pristine Mo(110), reaction MoOCl4 → MoOCl3* + Cl* at a full inhibitor layer of (dimethylamino)trimethylsilane (bound by SiMe3(NMe2) → SiC5H14N* + ½ H2; 2.0 per nm²), 1.54 nm² supercell by rev-vdW-DF2//r2SCAN+rVV10 (remark: not checked against measurements; the inhibitors move aside, over an unknown barrier) => reaction energy (from the separated reactants to the adsorbed products) -5.39 eV
non-crystalline Si3N4 with 4.3 surface NH2 and 4.3 surface NH per square nanometer, reaction [C2H3O2]* + Hf(MeCp)2Me2 → Me* + [C2H3O2]Hf(MeCp)2Me (Hf(MeCp)2Me2 = dimethylbis(methylcyclopentadienyl)hafnium) at a full inhibitor layer of acetic acid (bound by AcOH + NH2* → C2H3O2* + NH3; 4.3 per nm²), 1.16 nm² supercell by optB88-vdW//r2SCAN+rVV10 (remark: not checked against measurements; its edge-sharing tetrahedra may be unusually reactive; one patch of a glass that a learned potential made; the slab has a lower form) => reaction energy (from the separated reactants to the adsorbed products) -1.87 eV, reaction energy (from the separated reactants to the separated products) -0.69 eV
amorphous SiO2 with 4.1 OH per 100 Å² of surface, reaction O-H* + Ru(dmbd)(CO)3 → O-Ru(CO)3(dmbd·H)* (Ru(dmbd)(CO)3 = tricarbonyl(2,3-dimethylbutadiene)ruthenium) at a full inhibitor layer of trimethoxy(propyl)silane (bound by Si(nPr)(OMe)3 + H* → SiC5H13O2* + CH4O; 2.8 per nm²), less one molecule per cell,, 1.45 nm² supercell by HSE06-D3(BJ)//r2SCAN+rVV10 (remark: not checked against measurements; one patch of a glass that a learned potential made; the slab has a lower form) => reaction energy (from the separated reactants to the adsorbed products) 0.34 eV
the reaction CH2NH2* → CHNH2* + H* on Ru(10-11) by r2SCAN+rVV10//rev-vdW-DF2 (remark: not checked against measurements) => reaction energy (each species adsorbed separately) -0.39 eV
non-crystalline Al2O3, reaction Al-O + H2 → Al-H + H-O of one molecule with one Al-O bond, on average for 3 bonds taken as representative by r2SCAN+rVV10 (remark: this method missed its lab check on reaction energies; a learned potential made the glass; the search is unsure in glasses with a metal; many such bonds gave no path; at some sites the attacked bond doesn't fully break) => reaction energy (from the free gas and the empty glass, negative if favourable) 1.79 eV
reaction Ni(tmeda)* → Ni(CH3N(CH3)CH2CHN(CH3)CH3)* + H* on Ni(111), tmeda: tetramethylethylenediamine by r2SCAN+rVV10//rev-vdW-DF2 (remark: this method puts whole depositions too far uphill) => reaction energy (each species adsorbed separately) 0.65 eV
*SiHOH → *OH + *SiH on the Si-terminated (112) facet of tetragonal-phase MoSi2 by RPBE//rev-vdW-DF2 (remark: not checked against measurements; the surface itself rearranges) => reaction energy (each species adsorbed separately) -0.36 eV
hydrogenated amorphous silicon carbon nitride (SiCN:H) with 39 at.% H (model composition Si36N22C28H54), reaction Si-H + H2 → Si-H + H2 of one molecule with one Si-H bond, single typical site, bond length 1.5 Å, target Si coordination: 1 H, 1 N, 2 C, leaving H coordination: 1 Si by rev-vdW-DF2 on r2SCAN+rVV10 geometries (remark: the same calculation in r2SCAN+rVV10 missed its lab check on reaction energies; the glass is a bond-switching model; an exchange, so it measures only a rearrangement of the glass) => reaction energy (from the free gas and the empty glass, with the by-product removed to the gas, negative if favourable) 0.00 eV
amorphous organosilicate dielectric (SiCOH) containing one -CH3 group per silicon atom (simulated as Si22C22O33H66), reaction Si-CH3 + H2 → Si-H + CH4 of one molecule with one Si-CH3 bond, on average for 3 bonds taken as representative by r2SCAN+rVV10 (remark: this method missed its lab check on reaction energies; the glass is a bond-switching model) => reaction energy (from the free gas and the empty glass, with the by-product removed to the gas, negative if favourable) -0.03 eV
CHCHCCHCH* → CHCHCCHC* + H* on C49 TiSi2(021) (Si-terminated, a < c < b setting) by RPBE//rev-vdW-DF2 (remark: not checked against measurements) => reaction energy (each species adsorbed separately) 0.38 eV
scission of surface-bound CH2NH2 into surface-bound CH2 and NH2 on W(110) by RPBE//rev-vdW-DF2 (remark: not checked against measurements) => reaction energy (each species adsorbed separately) -1.01 eV
reaction of adsorbed Hf(NH2)I2 to give adsorbed Hf(HI)(NH)I on a slab of HfN(100) terminated by Hf/N by rev-vdW-DF2 (remark: this method puts whole depositions too far uphill; the program warned about an electronic state) => reaction energy (each species adsorbed separately) 2.11 eV
surface dissociation step AlClI3* + * → AlI3* + Cl* on Al/Rh-terminated RhAl(110) by RPBE//rev-vdW-DF2 (remark: this method puts whole depositions too far uphill) => reaction energy (each species adsorbed separately) -0.19 eV
surface reaction Al(CH3)2BrCl_ads → Al(CH3)BrCl_ads + CH3_ads at the Al/Sc-terminated (111) surface of Al3Sc by rev-vdW-DF2 (remark: this method puts whole depositions too far uphill) => reaction energy (each species adsorbed separately) -0.36 eV
clean Y2O3(111), bixbyite (D5_3) structure, ligand transfer O* + SF4 → O-SF3* + F*, which hands F to a top Y atom (originally bonded to 5 O), 1.94 nm² surface cell by RPBE//r2SCAN+rVV10 (remark: not checked against measurements; the ligand ends on another atom) => reaction energy (from the separated reactants to the product, at the best site found) -2.99 eV
the reaction CHNH* → CNH* + H* on Al-terminated Al3Ti(110) by optB88-vdW//rev-vdW-DF2 (remark: not checked against measurements) => reaction energy (each species adsorbed separately) 0.58 eV